DFT results

tungsten disilicide (WSi2) (#139), 0.2 at.% excess Si | PBEsol + transition-state theory with r²SCAN vibrations (remark: the same calculation in r2SCAN missed its lab check on diffusion in compounds; a lower path may exist; may not be converged with the cell's size) | Arrhenius activation energy at 300 °C of the net-transport (not tracer) diffusivity of whole formula units (along c): 7.41 eV | log10 of the net-transport (not tracer) diffusivity of whole formula units in cm²/s at 100 °C (along c): -99.5 | log10 of the net-transport (not tracer) diffusivity of whole formula units in cm²/s at 300 °C (along c): -64.9 | log10 of the net-transport (not tracer) diffusivity of whole formula units in cm²/s at 400 °C (along c): -55.2
amorphous In-Ga mixed oxide with a molar In-to-Ga ratio of 1:5, O atom (bonded to 1 In and 2 Ga; 3.04 Å from the defect) at an O vacancy (charge 0; the missing O was bonded to 1 In and 2 Ga; nearest metals Ga at 1.4 Å, In at 1.7 Å, Ga at 2.6 Å, Ga at 3.5 Å and Ga at 3.5 Å) | LAK on r²SCAN geometries (remark: such values missed their lab check; a learned potential made the glass; includes a lasting rearrangement of the glass) | quadrupole coupling C_Q of ¹⁷O: 4.31 MHz
amorphous In-Zn mixed oxide with a molar In-to-Zn ratio of 1:1, Zn atom (bonded to 5 O; 2.66 Å from the defect) at an O vacancy (charge 0; the missing O was bonded to 2 In and 2 Zn; nearest metals In at 1.4 Å, Zn at 1.7 Å, In at 2.6 Å, Zn at 2.7 Å and Zn at 3.0 Å) | r2SCAN (remark: such values missed their lab check; a learned potential made the glass; it may ionize in a larger cell; the sign means little, as η is near 1) | quadrupole coupling C_Q of ⁶⁷Zn: -15.1 MHz | field-gradient asymmetry η: 0.91
adsorbed Co monomer on Rh(111) stretched biaxially by 1.5% | r²SCAN+rVV10 (remark: this method missed its lab check on metal adatoms; the slab's magnetism may be an artefact) | adsorption energy from the free atom (negative if bound): -3.847 eV
monoclinic ZrO2 (P21/c), Nb on Zr's site next to interstitial O, charge -2, spin 1/2, about C1 symmetry, nucleus: Nb with 8 O at 2.04 to 2.39 Å, part of the defect and with the most spin | HSE06 | net spin on the atom (in its Voronoi cell): 0.778 electrons | net s spin on the atom (in its PAW sphere): 0.006 electrons | net p spin on the atom (in its PAW sphere): 0.006 electrons | net d spin on the atom (in its PAW sphere): 0.757 electrons
short-circuited Pt(001)/BaTiO3(001)/Pt(001) capacitor with a tetragonal P4mm film, 17 cation planes thick, ending in TiO2, fcc Pt strained to fit the film, abrupt single-domain model, with Al in place of all the outermost cations at its top interface, polarized toward the top interface | r²SCAN+rVV10 (remark: the same calculation in HSE06 missed its lab check; carriers spilled into the film in r2SCAN+rVV10, so barriers and fields reflect a pinned band edge, not the interface) | electron barrier (interface that the polarization points away from): 0.34 eV | electron barrier (interface that the polarization points toward): -0.24 eV | hole barrier (interface that the polarization points away from): 1.87 eV | hole barrier (interface that the polarization points toward): 2.45 eV
H-terminated (111) face of diamond, reaction NH2(g) + H* → NH3(g) (abstraction by a radical) at a surface C atom, 0.88 nm² cell | transition-state theory on r²SCAN+rVV10 (remark: this method missed its lab check on barriers) | log10 of the rate of crossing the barrier in s⁻¹ (from the gas at 1 Torr, per free site, 700 °C): 4.2 | log10 of the rate of crossing the barrier in s⁻¹ (from the gas at 1 Torr, per free site, 900 °C): 4.2 | log10 of the rate of crossing the barrier in s⁻¹ (from the gas at 1 Torr, per free site, 1100 °C): 4.3
Ru(0001), with a quarter layer of O in hcp hollows (2×2), surface Ru atom (bonded to O and 9 Ru, and to C of the adsorbate; 1.0 Å below the adsorbate-free surface's top heavy atom; one of 2 alike) beside reacted ZnEt2 (split into C2H5Zn (on Ru) and C2H5 (on Ru)), coverage 0.57 per nm² | PBEsol ΔSCF on r²SCAN+rVV10 geometries (remark: its lab check passed, but had no case like this; other products may be lower) | core-level Ru 3d5/2 binding energy (from the Fermi level, calibrated to one measured line): 280.14 eV | core-level Ru 3d5/2 binding-energy shift (relative to the substrate's own line): 0.15 eV
cobalt disilicide (CoSi2) (#225), rhenium interstitial (Re_{i}) | r2SCAN (remark: not checked against measurements) | solution energy (against bulk Re): 0.52 eV
non-crystalline GeSe2, one H2O molecule, at one cell's lowest site, centred 2.52 Å from the nearest atom of the undisturbed glass, closest contact O to Ge 1.98 Å, at rest | r²SCAN+rVV10 (remark: a learned potential made the glass; bonds of the glass change) | Bader charge of the molecule: -0.03 e | longest bond length in the molecule: 1.010 Å | largest displacement of an atom of the glass: 1.01 Å | strain energy of the glass: 0.76 eV
Sc/W co-doped tetragonal Hf0.5Zr0.5O2 (P42/nmc) with 12.5% Sc and 6.25% W on the cation sites, stress-free, one quasi-random Hf13Zr13Sc4W2O64 cell | LDA (remark: not checked against measurements; the tetragonal cell is distorted, and is tetragonal only on average) | mean optical permittivity: 5.47
Ba/Nb co-substituted Pca2₁ HfO2 (Ba on 6.25% of cation sites, Nb on 12.5% of cation sites), stress-free, one quasi-random Hf26Nb4Ba2O64 cell, single domain, axis 1 the long one and 3 along the polarization as counted from fluorite | LDA (remark: not checked against measurements) | elastic constant C11: 366 GPa | elastic constant C22: 360 GPa | elastic constant C33: 349 GPa | elastic constant C23: 130 GPa | elastic constant C13: 119 GPa | elastic constant C12: 151 GPa
initially bare GaAs(110), after adsorbing 13.3 Cl per nm², 1.35 nm² cell | r²SCAN+rVV10 (remark: a rebuilt layer, which a real surface needn't reach) | mean Bader charge after the modification (surface As bonded to 1 Cl of the added atoms): 0.65 e
adsorbed Al(CH3)3 on Al-terminated Al3Ti(110) carrying 10.0 pre-adsorbed Cl per nm², 1.4 nm² cell | RPBE//rev-vdW-DF2 (remark: the same calculation in rev-vdW-DF2 missed its lab check on clean surfaces; the surface itself rearranges; an adsorbed state may be short-lived; the layer has a lower arrangement that the search missed; may include a further rebuilding of the surface; it binds differently on the clean surface) | change in adsorption energy from the clean surface (positive if weaker): 0.24 eV
Si(100)-(2×1), with one H on each dimer atom, then modified (added HCl: 2.5 per nm²), recoil ejection of SiHCl from the surface, kick along the outward normal to the group SiHCl as a whole, which has 2 Si-Si bonds to the surface and whose Si lies 3.12 Å below the highest atom, 1.18 nm² cell at 0 K | HSE06 on r²SCAN geometries (remark: the same calculation in r2SCAN missed its lab check on differences between elements' cohesive energies) | frozen-atom removal energy (to take neutral SiHCl far away with every atom frozen): 4.54 eV
amorphous TaB2 with one added Pt atom, relaxed from the largest voids, mean over sites | r2SCAN (remark: a learned potential made the glass) | Bader charge of Pt (at rest): -0.88 e | Bader volume of Pt (at rest): 17.2 Å³ | magnetic moment of Pt (at rest): 0 μB | distance from Pt to its nearest atom (at rest): 2.12 Å
hydroxylated α-Al2O3(0001) slab bearing 15.3 bridging OH per square nanometer of surface, band of the Hf-Cl stretch of Cl bonded to Hf (one mode per cell) at the reacting site after the step O-H* + O-HfCl3* → (O)2HfCl2* + HCl (earlier: HfCl4 binds at O-H and loses Cl as HCl), 1.4 nm² cell | r²SCAN+rVV10 (remark: the product may have lower forms; less sure, as it couples to atoms that were held) | share of the named motion in the band: 69 %
the reaction Al(C2H5)3* → Al(C2H5)2* + C2H5* on Al/Ir-terminated IrAl(110) precovered with 2.9 PF3 per nm², 1.02 nm² cell | harmonic transition-state theory on RPBE//rev-vdW-DF2 (remark: a bond is so stretched that an adsorbate may be little more than its pieces; an adsorbed state may be short-lived; it may split as it lands; the barrier may be far too high, as the path may not begin at the reactant's lowest pose; the saddle has no imaginary mode on a rigid slab; may be too fast, as any rise to the separated fragments isn't counted; the reactant is unbound in this method, so this means little) | log10 of the forward rate constant in s⁻¹ (200 °C): 7.8 | log10 of the forward rate constant in s⁻¹ (300 °C): 8.7 | log10 of the forward rate constant in s⁻¹ (400 °C): 9.2
amorphous CaMgSi2O6 with one added Ru atom, charge +4, mean over cells' lowest sites | r2SCAN (remark: a learned potential made the glass) | Bader charge of Ru: 1.85 e | net spin moment: 2 μB
the aqueous equilibrium [Sc(C3H2O4)(H2O)4]⁺ + H2O ⇌ [Sc(C3H2O4)(OH)(H2O)4] + H⁺, ligand, in any protonation state: malonate | r²SCAN-D4/SMD//B3LYP-D4 with no outer waters and a literature proton hydration energy (remark: the same calculation in ωB97M-V/SMD missed its lab check; the method's mean absolute error on like measurements is 4.0 log units) | pKa at 25 °C: 4.7
Cu (Fm-3m), ordered alloy with Ti on 1 of 16 Cu sites, neutral Cu15Ti cell of symmetry Im-3m, in tension along [110], other stresses relaxed | r2SCAN | strain energy (at 1% tensile strain): 0.5 meV/atom | strain energy (at 2.5% tensile strain): 2.7 meV/atom | strain energy (at 5% tensile strain): 9.1 meV/atom | strain energy (at 6.2% tensile strain): 12.9 meV/atom | strain energy (at 7.5% tensile strain): 16.8 meV/atom | strain energy (at 10% tensile strain): 23.3 meV/atom
the reaction AlH2F* → AlHF* + H* on Al/Ru-terminated RuAl(110) | rev-vdW-DF2 (remark: this method puts whole depositions too far uphill) | reaction energy (each species adsorbed separately): 0.04 eV
AcOOH-mediated oxidation of the silicon model compound Si(OH)3–SiH(SiH3)2 at its Si–Si bond in water, 3 further explicit waters, etchant at 1 mol/L, multistep oxidation | ωB97M-V/SMD//B3LYP-D4 (remark: this method missed its lab check) | Gibbs energy barrier at 25 °C (largest rise from the reactants or any minimum reached first): 68.3 kJ/mol | log10 of the Eyring rate per bond in s⁻¹ (25 °C, 1 mol/L of etchant): 0.8 | log10 of the second-order Eyring rate constant per bond in L mol⁻¹ s⁻¹ (25 °C, dilute limit): 0.8
amorphous 2:1:3 indium-gallium-zinc oxide, nearest metal to an H on metal at interstitial H (charge -1) | HSE06 ΔSCF on r²SCAN geometries (remark: not checked against measurements; a learned potential made the glass; without the cell's charged background, about 0.2 eV higher per unit of positive charge; some sites aren't minima in HSE06; some sites include a lasting rearrangement of the glass; most sites probably have a lower form) | core-level Zn 2p binding-energy shift (relative to its element's mean in the defect-free film, mean over 17 sites where that is Zn): 0.10 eV | core-level Zn 2p binding-energy shift (relative to its element's mean in the defect-free film, lowest of 17 sites where that is Zn): -0.57 eV | core-level Zn 2p binding-energy shift (relative to its element's mean in the defect-free film, highest of 17 sites where that is Zn): 0.66 eV